At the r2SCAN+rVV10 level, Ir2CoAl4 (R-3m) shows a D(E) averaged from about 0.2 eV below to about 0.2 eV above E$_F$ of 0.513 states/eV per atom.
At the PBEsol level, CsRbSn$_2$O$_3$ (R-3m, #166) ((10-10) plane strained biaxially by -1.6%) (remark: without LO-TO splitting) shows a highest Γ-point phonon frequency of 680 cm^-1.
At the r²SCAN level, Nb2CN (Imm2) shows a calculated energy gap of 0.00 eV.
At the r²SCAN level, Ti$_2$AgAl$_3$ (Cmmm, #65) ((010) plane strained biaxially by -0.75%) shows a lowest ω$_{opt}$(Γ) (< 0 if imaginary) of 118.5 cm^-1.